zinc blende AlN with Sr on 8.33% of the cation sites and Sn on 8.33% of the cation sites, stress-free, one quasi-random Al40Sr4Sn4N48 cell by r²SCAN (remark: not checked against measurements) → lattice constant a 4.508 Å
Na-doped polar orthorhombic ZrO2 (Pca2₁) with Na on 6.25% of cation sites and charge-compensating vacancies on 4.69% of O sites, zero stress, one Zr30Na2O61 special quasirandom structure (SQS) by r2SCAN+rVV10 (remark: not checked against measurements) → lattice constant a 5.246 Å, lattice constant b 5.069 Å, lattice constant c 5.133 Å
perovskite polymorph of GdScO3, Pnma phase, (110) film biaxially strained by -2%, pseudocubic setting with a ≤ b by PBEsol (remark: not checked against measurements) → lattice constant a 3.963 Å, lattice constant b 3.963 Å, lattice constant c 3.860 Å, volume per formula unit 60.56 Å³, mean bond angle at the anions that join octahedra 141.0 degrees, largest deviation of a cell angle from 90° 2.9 degrees
zinc blende Zn0.67Mg0.33O with Li on 8.33% of the cation sites and compensating vacancies on 4.17% of the O sites, stress-free, one quasi-random Zn28Mg16Li4O46 cell by r²SCAN (remark: not checked against measurements) → lattice constant a 4.562 Å
wz-Al0.67Sc0.33N alloyed with As at an anion fraction of 8.33%, zero stress, one Al32Sc16N44As4 special quasirandom structure (SQS) by PBEsol (remark: not checked against measurements) → lattice constant a 3.324 Å, lattice constant c 5.116 Å
Zn-Zr co-doped h-BN-like AlN (16.7% Zn, 16.7% Zr of cation sites), constrained to be planar, epitaxially strained to the (0001) plane of the wurtzite phase at +3% biaxial strain, single Al32Zn8Zr8N48 SQS by r2SCAN+rVV10 (remark: not checked against measurements) → lattice constant a 3.317 Å, lattice constant c 4.471 Å
periodic (110) heterostructure of alternating B1-phase MgO and ZnO layers, 2 and 2 cation planes in turn, stress-free, space group Pmmn, pseudocubic axes a ≤ b by LDA (remark: not checked against measurements) → lattice constant a 4.191 Å, lattice constant b 4.191 Å, lattice constant c 4.188 Å, volume per formula unit 18.39 Å³, largest deviation of a cell angle from 90° 0.3 degrees
anatase-type TiO2–SnO2 superlattice with (100) stacking, 3 and 1 cation planes in turn, stress-free, space group Pmma, the ideal anatase cell's axes by r2SCAN+rVV10 (remark: not checked against measurements) → lattice constant a 3.793 Å, lattice constant b 3.852 Å, lattice constant c 9.786 Å, volume per formula unit 35.74 Å³